Simulation summary

* Sc<sub>3</sub>GaC (Pm-3m, #221), (310) face: r²SCAN vacuum work function 3.11 eV